crystal & symmetry & system & functional & remark & energy of formation [eV] \\
\hline
Li$_2$AgAl$_3$O$_6$ & C2/m & neutral lithium on the aluminum site (site 1 of 2), 36-atom supercell, elemental reference states & revPBE & doubtful: it includes the strain energy of another functional's geometry & 4.54 \\
Li$_7$Sn$_2$ & Cmmm & neutral lithium on the tin site (next to 13 Li and 1 Sn), Li-rich limit, 36-atom supercell & PET-OMat-S (machine-learned potential) & - & -0.30 \\
TlBiF$_4$ & P2$_1$ & neutral thallium on the bismuth site, 24-atom supercell, elemental reference states & AM05 & doubtful: it includes the strain energy of another functional's geometry & 2.32 \\
BiScSeTe2 & - & neutral Bi vacancy in a sheet, 20-atom cell, from the pure elements & revTPSS & doubtful: it includes the strain energy of another functional's geometry & 1.56 \\